Simulation summary

a C vacancy with added H near the interface of SiO2 on the polar faces of 4H-SiC, 3.8 Å into the 4H-SiC from interface 1, the Si face, (0001), of 4H-SiC against SiO2 | TASK (remark: one site in one model; the same calculation in HSE06 missed its lab check) | (+3/+1) charge transition level above the VBM of 4H-SiC: 0.30 eV | (+1/0) charge transition level above the VBM of 4H-SiC: 1.70 eV